diiodine pentoxide (I$_{2}$O$_{5}$) (P2$_{1}$/c), +3% biaxial strain in the (010) plane, other dimensions held; r2SCAN; calculated band gap: 3.21 eV
GeBiSbSe$_{4}$ (R3m); r2SCAN+rVV10; hole conductivity effective mass (directional harmonic mean): 0.327 m₀
GaAl$_{2}$N$_{3}$ (P$\bar{3}$m1), +2.4% biaxial strain in the (10-10) plane; PET-OMAD-S (machine-learned potential); V/N: 9.0 A^3/atom
ordered In$_{0.5}$Sc$_{0.5}$N (P3m1); PBEsol; isotropic shear modulus μ (Hill approximation): 47.06 GPa; Hill Young's modulus E$_{H}$: 126.9 GPa; c$_{11}$: 224.9 GPa; c$_{12}$: 124.2 GPa; c$_{13}$: 106.5 GPa
AsTaO$_{4}$ (Cmmm), at 1.5 GPa; LDA; V/N: 11.8 A^3/atom
Hf₂MoCN₂ (#156); PBEsol; density of states N(E) averaged over approximately E$_{F}$ ± 0.2 eV: 0.350 states/eV per atom
Nb$_{2}$MnFe (P4/mmm); PET-OMat-S (machine-learned potential); lowest optical-branch frequency at the BZ center (negative for an imaginary mode): 117.1 cm^-1
MoReS4 (R3m), at 4.5 GPa; PBE+D3(BJ); density of states N(E) averaged over approximately E$_{F}$ ± 0.2 eV: 0.560 states/eV per atom